Simulation summary

With DFT (PBEsol), we obtain for monoclinic Ga2PAs(010) surface in P21/m, monoclinic (17.6 Å film) an electron affinity of 4.26 eV.

With HSE06 hybrid DFT, we obtain for the (11-20) surface of CsMgTlCl6 in P312 (13.3 Å film) an electron affinity of 4.84 eV.

With DFT-LDA, we obtain for the (11-20) surface of Rb4SeTe in R-3m (11.6 Å film) an electron affinity of 2.35 eV.

Calculations on a sheet of monoclinic YClBr2 in C2/m, monoclinic (5 layers) with HSE06+D3(BJ) yield an electron affinity of 3.17 eV.

Calculations on the (11-20) surface of CdHgSSe in P3m1 (8.5 Å film) with r2SCAN meta-GGA yield an electron affinity of 4.44 eV.

With HSE06+D3(BJ), we obtain for a sheet of orthorhombic AuGaTe2 in Ibam, orthorhombic (2 layers) an electron affinity of 4.33 eV.

Calculations on monoclinic Cs2OsO2F4(010) surface in C2/m, monoclinic (9.5 Å film) with r2SCAN meta-GGA yield an electron affinity of 4.18 eV.

Calculations on tetragonal Hg2SeTe(100) surface in P-4m2, tetragonal (15.7 Å film) with DFT (PBEsol) yield an electron affinity of 4.88 eV.

Calculations on orthorhombic Hg3Zn2Te5(100) surface in Imm2, orthorhombic (4.5 Å film) with optB88-vdW yield an electron affinity of 3.36 eV.

With r2SCAN meta-GGA, we obtain for a (010) film of Tl4InI5 (about 10 Å thick) an electron affinity of 2.77 eV.

Calculations on a sheet of VPtSSe3 in Cm (1 layer) with HSE06+D3(BJ) (remark: doubtful: this k-mesh is coarse for a metal) yield an electron affinity of 5.06 eV.

Calculations on monoclinic CaYCuTe3(010) surface in P21/m, monoclinic (4.2 Å film) with BLYP yield an electron affinity of 3.05 eV.